First-principles data

Ti2RuAl intermetallic (space group P4/mmm)
functional: DFT (PBEsol)
unit-cell edge length a: 3.112 Å
lattice constant c: 6.144 Å
density ρ: 6.247 g cm⁻³
average nearest-neighbor distance: 2.659 Å
separation of the closest pair of atoms: 2.633 Å

F6 Mg4 O1 (space group P42/nmc)
functional: SevenNet-0 (machine-learned potential)
shear modulus (VRH average): 34.74 GPa
isotropic Young's modulus in the Voigt–Reuss–Hill (VRH) scheme: 91.28 GPa
second-order elastic constant C11: 148.0 GPa
second-order elastic constant C12: 70.02 GPa
second-order elastic constant C13: 38.38 GPa
second-order elastic constant C33: 148.2 GPa

PrScAgZn intermetallic (space group P4mm)
functional: SevenNet-0 (machine-learned potential)
lowest q = 0 optical phonon frequency ν_opt (minus sign if imaginary): 62.34 1/cm

AuAg2 intermetallic (space group P-3m1), (0001)-oriented surface, slab thickness = 7.2 Å
functional: EAM (force field)
surface energy σ: 0.78 J/m²

Ru, (10-10) film, about 12 Å thick
functional: DFT (PBEsol)
mean density of states in a window of roughly ±0.2 eV centred on E_F: 1.145 states/eV per atom

Ge1 Hf1 O7 Sc2 (space group Cm)
functional: HSEsol
calculated band gap: 6.15 eV

Bi2O2S (bismuth oxysulphide) (space group I4/mmm), (100)-oriented surface, slab thickness = 3.8 Å
functional: SCAN
electron affinity (EA): 3.36 eV

Mo1 S2 Se2 V1 (space group P3m1)
functional: PBE+D3(BJ)
mean density of states in a window of roughly ±0.4 eV centred on E_F: 0.279 states/eV per atom
spin polarization around the Fermi energy: -21.65 %
largest single-site spin moment (m_max): 0.785 μ_B

Pd2GeSi (space group Pmma)
functional: PET-OMat-S (machine-learned potential)
V/N: 15.3 Å^3/atom

Ag2 As1 Pb1 Sr2 (11-20) (space group P-6m2), slab thickness = 7.1 Å
functional: MACE-MPA-0 (machine-learned potential)
surface energy σ: 0.61 J/m²

MoB2 (molybdenum diboride) (space group P63/mmc), neutral V_B center (site 2 of 3), B-rich limit, 48-atom supercell
functional: PET-OMat-S (machine-learned potential)
formation energy E_f: 0.38 eV

Hf2ZrTiO8 (hafnium zirconium titanium oxide) (space group I-42m), neutral V_Hf center, 24 atoms per supercell, pure elements as reference
functional: MACE-MPA-0+D3(BJ) (machine-learned potential)
formation energy E_f: 15.49 eV

GaAlSb2 (space group R3m), neutral Sb vacancy (next to 1 Al and 3 Ga), 28-atom cell, from the pure elements
functional: r2SCAN meta-GGA
remark: doubtful: it includes the strain energy of another functional's geometry
formation energy E_f: 3.58 eV

CoNiAl intermetallic (space group P3m1), (11-20)-oriented surface, slab thickness = 5.2 Å
functional: DFT (PBE)
mean density of states in a window of roughly ±0.2 eV centred on E_F: 1.131 states/eV per atom
spin polarization around the Fermi energy: -59.09 %
largest single-site spin moment (m_max): 1.613 μ_B

InP (indium monophosphide), (110)-oriented surface, slab thickness = 8.3 Å
functional: Vashishta (force field)
surface energy σ: 0.60 J/m²
lab value: surface energy = 0.86 J/m² (single crystal, (110) face, indentation bend fracture)

Sb2Se3 (diantimony triselenide) (space group Pnma), I_Se center (2-fold site), substituted fraction x = 1/24
functional: revPBE+D3(BJ)
remark: doubtful: it includes the strain energy of another functional's geometry
substitution energy: 0.29 eV

Ge6 Si5 Sn1 (space group Pm), neutral V_Si center (site 2 of 5), 24 atoms per supercell, pure elements as reference
functional: PET-MAD-S 1.6 (machine-learned potential)
formation energy E_f: 2.71 eV

NaYF4 (sodium yttrium tetrafluoride), thin film exposing the (11-20) face, approximately 8 Å thick, {110} in cubic notation
functional: DFT-LDA
electron affinity (EA): 1.61 eV

wurtzite GaAs (space group P63mc), (11-20) surface, 8.1 Å film
functional: RPBE
remark: doubtful: it includes the strain energy of another functional's geometry
surface energy σ: 0.39 J/m²
lab value: GaAs (F-43m): surface energy = 0.76 J/m² (single crystal, (110) face, double cantilever beam)

CsICl2 (space group R-3m), Te substituting for I, 1 in 8
functional: DFT (PBEsol)
substitution energy: 1.22 eV

Mg3 S1 Se1 Te2 Zn1 (space group Pm)
functional: PET-OMat-S (machine-learned potential)
isotropic aggregate V_S: 2.081 km s⁻¹
Debye temperature derived from elastic moduli: 227.6 K

Br1 Ge2 P1, 2D slab
functional: DFT (PBEsol)
ionisation energy: 5.51 eV

15R-carborundum, P_Si center (site 3 of 5), substituted fraction x = 1/20
functional: HSE06 hybrid DFT
remark: doubtful
total spin magnetic moment of the cell: 0.250 μ_B
largest single-site spin moment (m_max): 0.009 μ_B

AlInN2 (aluminum indium nitride) (space group Pmc21)
functional: r2SCAN meta-GGA
mixing energy relative to InN and AlN in the P63mc structure: 40.26 meV per atom